Calculated properties

monoclinic (P21/c) ZrO₂ with Ga on 3.12% and Sc on 3.12% of cation sites and compensating vacancies on 1.56% of O sites (fully relaxed, single Zr₃₀GaScO₆₃ SQS) was studied in r2SCAN+rVV10, where its mean BEC of Ga equals 3.50 e, its mean BEC of Zr equals 5.27 e, its mean BEC of Sc equals 3.99 e and its mean BEC of O equals -2.63 e. Within CCSD(T)//ωB97X-D3(BJ), the gas-phase electron-impact dissociative ionization AlI + e⁻ → Al⁺ + I + 2e⁻ (remark: not checked against measurements) is found to have a thermodynamic threshold energy at 0 K of 9.59 eV. Within r2SCAN + Landauer transport, Ru substituting for Al at the Σ3 (112)[11̄0] symmetric tilt grain boundary in CsCl-type NiAl (2.49 at/nm² of solute) (remark: this method missed its lab check on pure metals' clean boundaries; a lower, rearranged form isn't counted; the solute changed the boundary's structure; may not be converged) is found to have an added area-specific resistance vs. the undoped boundary of 0.245 fΩ m², a resistance-area product of 0.536 fΩ m², an average reflection probability R of 35.9 % and a Landauer conductance per unit cross-sectional area of 0.6707 ×10¹⁵ S/m². the gas-phase dissociative electron attachment e⁻ + Si(vinyl)Cl3 → Si(vinyl)Cl2⁻ + Cl was studied in B2GP-PLYP-D3(BJ)//ωB97X-D3(BJ) (remark: not checked against measurements), where its thermodynamic threshold energy at 0 K equals 2.44 eV. Interstitial B in 4H-SiC (P63mc) (4H polytype, charge +3, no free-carrier scattering, 1e20 defects/cm³, averaged over directions) was studied in HSE06 (partly with r2SCAN force constants) + T-matrix and Boltzmann transport (remark: the same calculation in r2SCAN missed its lab check on dopants that give free carriers; the defect's scattering is probably a little low; from a small supercell, whose images affect the defect strongly), where its reduction in lattice thermal conductivity at room temperature equals 28 % and its Δ(1/κ) at room temperature equals 0.83 m K/kW. Within r2SCAN, tetragonal (P42/nmc) Hf0.5Zr0.5O2 with uncompensated vacancies on 3.12% of the O sites (clamped to the polar phase's (111) plane at -2% biaxial strain, in its own lowest orientation, one quasi-random Hf16Zr16O62 cell) (remark: the same calculation in r2SCAN+rVV10 missed its lab check; the tetragonal cell is distorted, and is tetragonal only on average; linear only in small fields; functionals disagree widely) is found to have a direction-averaged clamped-strain static permittivity of 26.3, a static permittivity normal to the film at fixed strain, with its fourfold axis at about 55° to the film's normal of 23.9, an ε_min^S (static, smallest principal value) of 16.5, an intermediate principal clamped static permittivity ε^S of 28.9 and a highest principal static relative permittivity at constant strain of 33.4. The Sn-vacancy pair (Sn_Si–V_O) in low quartz (SiO₂) (charge +2, atom: Sn with 5 O at 1.88 to 2.44 Å, part of the defect) was studied in r2SCAN ΔSCF (remark: such values missed their lab check, which had only other elements), where its core-hole screening contribution to the Sn 3d binding-energy shift with respect to substitutional Sn_Si with charge 0 equals -0.20 eV. An O atom (in C5O5W; bonded to C; one of 3 alike) of reacted W(CO)6 (split into C5O5W (on W) and CO (on W)) on adsorbate-free W(110) (surface coverage 0.88 nm⁻²) was studied in r2SCAN on r2SCAN+rVV10 geometries (remark: other products may be lower; a charge-transfer final state, so the main line may lie higher), where its Bader charge of O with the core hole (hole charge included) equals -0.72 e and its extra electrons in the adsorbate's Bader volumes with the core hole relative to the ground state (overestimate of charge transfer) equals 0.88. the gas-phase reaction Al(CH3CH(CH3)O)(N(CH3)2)2 → AlH(CH3CH(CH3)O)(N(CH3)2) + CH3NCH2 was studied in transition-state theory on CCSD(T)//PBE0-D3(BJ) with Lindemann falloff (remark: the same calculation in ωB97M-V missed its lab check on main-group rates), where its log10 of the rate constant in s⁻¹ at 300 °C in 100 Pa of N₂ equals -3.3. Within LAK on r2SCAN geometries, an O atom (bonded to 3 Ga; 2.76 Å from the defect) at interstitial H (charge -1; as a hydroxyl; nearest metals Ga at 2.5 Å, In at 2.5 Å, Ga at 2.5 Å, Ga at 2.8 Å and In at 2.9 Å) in amorphous In-Ga oxide (In:Ga = 1:5) (remark: such values missed their lab check; a learned potential made the glass; metals trap two of the electrons, and in HSE06 such forms are almost never as stable as charge +1) is found to have a ¹⁷O NMR quadrupolar coupling parameter C_Q of 5.25 MHz. Y/F co-substituted anatase TiO₂ with 1 Y on the Ti sublattice and 1 F on the O sublattice per 8 f.u. (single-domain Cm phase, lowest-energy configuration sampled, clamped at its stress-free lattice, 0 K, parent anatase axes ordered a ≤ b) was studied in r2SCAN+rVV10 with its own Born charges and ε∞ (remark: this method missed its lab check; a very soft mode makes the permittivity uncertain along one axis; functionals disagree over twofold along one direction; functionals give different space groups; the cell is polar, so this may be a frozen ferroelectric's response), where its static ε_r (E ∥ a) equals 39.7, its b-axis static k value equals 254 and its static dielectric constant along c equals 22.6. the reaction 5 Al(C2H5)3(g) + TaBr5(g) → Ta(s) + 5 Al(C2H5)2Br(g) + 5/2 C2H4(g) + 5/2 C2H6(g) was studied in optB88-vdW//rev-vdW-DF2 (remark: this method missed its lab check, putting depositions too far uphill), where its ΔE_rxn (electronic) equals -1.62 eV, its Gibbs reaction energy at 200 °C, all gases at 1 bar each equals -4.25 eV, its Gibbs reaction energy at 300 °C, all gases at 1 bar each equals -4.78 eV and its Gibbs reaction energy at 400 °C, all gases at 1 bar each equals -5.29 eV. Within rev-vdW-DF2, CH₂CHCH₂ on Mo(111) (slab cell with a surface area of 1.2 nm²) is found to have an electron work function at a surface coverage of 0.8 nm⁻² of 4.04 eV, a q_Bader per adsorbate (average, 0.8 nm⁻²) of -0.73 e, an electron work function at a surface coverage of 1.7 nm⁻² of 3.90 eV, a q_Bader per adsorbate (average, 1.7 nm⁻²) of -0.88 e, an electron work function at a surface coverage of 2.5 nm⁻² of 3.75 eV and a q_Bader per adsorbate (average, 2.5 nm⁻²) of -0.88 e. Within rev-vdW-DF2, solid Ni(C14H23)2 (C14H23 has SMILES CC(C)c1cc(C(C)C)c(C(C)C)[cH-]1) (molecular crystal, space group P-1, 1 formula unit per primitive cell) is found to have a mean Ni-C bond length of 2.184 Å, a shortest C···H contact between neighbouring molecules of 2.81 Å, a smallest intermolecular H–H separation of 2.30 Å and a smallest intermolecular C–C separation of 3.69 Å. Within HSE06, the Ga-C pair (Ga_Si–Cᵢ) in diamond cubic Si (No. 227) (total spin moment of 0 μB in the +1 charge state and 1 μB in the 0 charge state, with a metastable structure in the 0 charge state) (remark: it has rearranged away from the named sites; such energies were too low in their lab check) is found to have a vertical photoionisation energy for electron release from charge state 0 of 0.69 eV and a vertical emission energy for radiative hole capture at charge state 0 of 0.45 eV. dissociative electron capture by gaseous AlHBr to give AlH + Br⁻ was studied in ωB97M-V//ωB97X-D3(BJ) (remark: not checked against measurements), where its thermodynamic threshold energy at 0 K equals -0.46 eV. electron-impact ion-pair formation from gas-phase Ru(CO)₂(N₂) producing Ru(CO)₂⁻ and N₂⁺ was studied in CCSD(T)//ωB97X-D3(BJ) (remark: not checked against measurements), where its thermodynamic threshold energy at 0 K equals 15.04 eV. Within r2SCAN+rVV10, WCl₆/a-HfO₂ with 6.7 surface OH groups per nm² (0.84 intact molecules per nm²) (remark: one small patch, and a learned potential made the glass; at best metastable, as a reacted form is lower in r2SCAN+rVV10; a bond of the surface opens) is found to have an adsorption-induced deformation energy of the surface of 4.50 eV, a molecular deformation energy on adsorption of 3.88 eV, an interaction energy of the strained adsorbate and surface in the distortion/interaction analysis of -9.74 eV and a nonlocal correlation contribution to the adsorption energy (dispersion) of -0.60 eV. HNEt2 adsorbed on hydroxylated anatase TiO2(001), with 4.7 terminal OH per nm² (coverage 0.78 per nm², intact) was studied in r2SCAN+rVV10 (remark: the real surface's reconstruction is left out; at best metastable, as a reacted form is lower in r2SCAN+rVV10), where its net atoms-in-molecules (Bader) charge on the adsorbate equals 0.15 e and its vacuum energy level shift on adsorption equals -0.65 eV. wurtzite Al₀.₈₃Sc₀.₁₇N alloyed with Ga at 50% of the cation sites (zero pressure, one Ga₂₄Al₁₆Sc₈N₄₈ SQS, single-domain state) was studied in PBEsol (remark: not checked against measurements), where its piezoelectric constant e33 equals 1.42 C m⁻², its piezoelectric constant e31 equals -0.57 C m⁻², its piezoelectric constant e15 equals -0.31 C m⁻² and its effective e31 of a clamped film equals -1.13 C m⁻². threefold-coordinated Si atom bonded to two Si and one O, close to the Al₂O₃/Si(001) interface (0.6 Å into the Si from interface 1, the upper (001) face of Si against Al2O3, total charge 0, reaction: Si• + H2 → Si-H + H) was studied in RPBE (remark: one path at one site in one model; the released atom ends up bonded, not free; may include a change elsewhere in the stack; the same calculation in HSE06 missed its lab check), where its initial-state energy relative to the isolated neutral dangling bond and gas-phase H₂ equals 0.46 eV, its transition-state energy relative to the isolated neutral dangling bond and gas-phase H₂ equals 1.21 eV and its E(separated products) − E(separated reactants) equals 1.40 eV. Within ωB97M-V//ωB97X-D3(BJ), gaseous Zn(NMe2) (name: (dimethylamido)zinc) is found to have an energy change on structural relaxation of the cation after vertical ionization of -0.23 eV and an anion relaxation energy (E_relaxed − E_neutral geometry) of -0.14 eV. acetic acid adsorbed on hydroxylated hexagonal La2O3(0001), with 10.0 OH per nm² (coverage 0.83 per nm², reacted: split into C2H3O2 (on La) and H (on O), 1 O-H bond opened) was studied in RPBE-D3//r2SCAN+rVV10 (remark: not checked against measurements; one of several forms of this termination; the surface is metastable, as it has a lower form; other products may be lower), where its energy of reactive adsorption from the gas phase, negative for exothermic adsorption equals -1.63 eV. Within RPBE on rescaled rev-vdW-DF2 geometries, S in place of one Mo atom 5.0 Å below the Si-terminated tetragonal MoSi2(112) surface (S relaxes off the site) (remark: the same calculation in rev-vdW-DF2 missed its lab check on pure metals) is found to have a substitution energy of S for Mo (S referenced to gas-phase H₂S minus H₂, Mo to solid Mo) of 5.13 eV. Within HSE06 on r2SCAN geometries, an O atom (bonded to 2 In, 1 Ga and 1 Zn; 3.10 Å from the defect) at an O vacancy (charge 0; the missing O was bonded to 2 In and 1 Ga; nearest metals Ga at 1.2 Å, In at 1.8 Å, In at 2.6 Å, Ga at 3.3 Å and Zn at 3.6 Å) in amorphous InGaZnO4 of low density (5.53 g/cm³) (remark: such values missed their lab check; a learned potential made the glass) is found to have a ¹⁷O NMR quadrupolar coupling parameter C_Q of -3.26 MHz. Within r2SCAN-D4//ωB97X-D3(BJ), the gas-phase reaction e + SF → F⁺ + S + 2e (remark: not checked against measurements) is found to have a thermodynamic threshold energy at 0 K of 21.24 eV. Within r2SCAN+rVV10, the ligand transfer F* + TiCl4 → Cl* + TiFCl3, which hands Cl to a top Zn atom (originally bonded to 4 F and 1 O) on fluorinated w-ZnO(101̄0) (11.9 F/nm²) (1.34 nm² slab cell) (remark: the surface is metastable, as it has a lower form) is found to have a ΔZPE of reaction (separated reactants → separated products) of 0.01 eV. Within RPBE, a 6-atom Ru cluster on TiN(111), with a full layer of O in the places of the next N, and H on one O in three (lowest form found, unreacted with the surface) (remark: the same calculation in r2SCAN+rVV10 missed its lab check; a larger cell may hold a lower, longer shape; rests on an intact structure that is metastable against reacting with the surface; an idealized termination) is found to have a binding energy per atom relative to isolated adatoms (positive = bound) of 2.50 eV, a dissociation energy for loss of one atom as an isolated adatom of 3.53 eV, a per-atom energy with the bulk metal as zero of 2.45 eV, a mean adsorption energy per atom relative to free atoms (positive = exothermic) of 3.53 eV, an energy to split into supported clusters of 4 and 2 atoms of 4.91 eV and an energy to split into supported clusters of 3 and 3 atoms of 4.97 eV. Within transition-state theory on rev-vdW-DF2 with r2SCAN+rVV10's prefactor, a lone Si ad-atom directly on AlN(101̄0), with no layer in between (remark: the same calculation in r2SCAN+rVV10 missed its lab check on barriers; only a scale, as the barrier is under 3 kT) is found to have a k_hop per path along the easiest direction (T = 25 °C) of 2.1e+11 s⁻¹, a k_hop per path along the easiest direction (T = 100 °C) of 3.8e+11 s⁻¹, a k_hop per path along the easiest direction (T = 250 °C) of 7.6e+11 s⁻¹ and a k_hop per path along the easiest direction (T = 400 °C) of 1.1e+12 s⁻¹. Within optB88-vdW//rev-vdW-DF2, the reaction OH* → H* + O* on Co/Si-terminated CoSi(100) precovered with 15.4 Si per nm² (slab cell with a surface area of 1.17 nm²) (remark: the same calculation in rev-vdW-DF2 missed its lab check on clean surfaces' barriers; the surface itself rearranges; the barrier may be too high, as the path starts above the reactants' lowest state) is found to have an intrinsic activation energy of the surface step, from the adsorbed reactant of 1.22 eV. The reaction Hf-O + HCl → Hf-Cl + H-O of one molecule with one Hf-O bond in a-HfSiO₄ (at one 1.99 Å bond picked for a low transition state, with the attacked Hf bonded to 5 O, and the leaving O to 1 Si and 1 Hf at an angle of 109° to the bond, at the transition state) was studied in r2SCAN+rVV10 (remark: a learned potential made the glass; the attacked bond doesn't fully break), where its imaginary normal-mode frequency with the remainder of the glass matrix immobilized equals 337 1/cm, its r(Hf_attacked–O_leaving) equals 2.09 Å, its d(Hf–Cl) between the attacked atom and the Cl from the molecule equals 2.84 Å, its distance between the Cl of the molecule and the transferred H equals 1.47 Å and its O···H distance (leaving atom to transferred atom) equals 1.32 Å. A Si dangling bond (backed by two Si and one Ge, a model of the Pb1 centre) near the interface of SiO2 on Si0.5Ge0.5(001) strained to Si (1.0 Å into the Si0.5Ge0.5 from interface 1, total charge 0, reaction: Si• + H2 → Si-H + H) was studied in r2SCAN (remark: one path at one site in one model; the same calculation in HSE06 missed its lab check), where its initial-state energy relative to the isolated neutral dangling bond and gas-phase H₂ equals 0.11 eV, its transition-state energy relative to the isolated neutral dangling bond and gas-phase H₂ equals 1.34 eV, its FS energy referenced to the separated reactants, neutral dangling bond and gas-phase H₂ equals 1.26 eV and its E(separated products) − E(separated reactants) equals 1.34 eV.